Calculated properties

the gas-phase dissociative electron attachment e⁻ + PO(OH)2 → PO(OH)⁻ + OH was studied in CCSD(T)//ωB97X-D3(BJ) (remark: not checked against measurements), where its 0 K thermochemical threshold energy equals 2.05 eV.
the gas-phase dissociative electron attachment e⁻ + GaOF → GaO + F⁻ was studied in B2GP-PLYP-D3(BJ)//ωB97X-D3(BJ) (remark: not checked against measurements), where its 0 K thermochemical threshold energy equals 1.52 eV.